Calculated properties

compound & functional & remark & result \\
\hline
gas-phase reaction InCp3 + H2O → InCp2(OH) + CpH & ωB97M-V//PBE0-D3(BJ) & not checked against measurements; the saddle lies below the separated products; the barrier from the reactants' complex may be much higher & single-step enthalpy barrier at 298 K from separated reactants 15.2 kJ/mol; one-step Gibbs activation energy at 298 K and 1 bar with respect to the free reactants 69 kJ/mol; one-step Gibbs activation energy at 500 K and 1 bar with respect to the free reactants 106 kJ/mol; one-step Gibbs activation energy at 700 K and 1 bar with respect to the free reactants 142 kJ/mol \\
gas-phase reaction AsH2I → AsH + HI & PBE0-D3(BJ)//ωB97M-V & not checked against measurements; the products need a change of spin & ΔH^‡(298 K), single step 208.3 kJ/mol \\
gas-phase reaction BHF2 → BF + HF & CCSD(T)//PBE0-D3(BJ) & the same calculation in ωB97M-V missed its lab check on main-group barriers & ΔH‡_298 (single step) 426.4 kJ/mol \\
gas-phase reaction Si(NMe2)4 → SiH(NMe2)3 + MeN=CH2 & CCSD(T)//PBE0-D3(BJ) & not checked against measurements & ΔH^‡(298 K), single step 334.8 kJ/mol \\